Q: What does r2SCAN+rVV10 give for interstitial Zn in HgCdTe2 (R3m)?
A: The change of the cell's net moment with one Zn atom added is 0.00 μB.

Q: What does r2SCAN meta-GGA give for tetragonal Ba2Al7Si (No. 99)?
A: The root-mean-square Fermi velocity is 7.18 10⁵ m/s, the plasma frequency along a is 4.56 eV, the plasma frequency along b is 4.56 eV and the plasma frequency along c is 1.66 eV.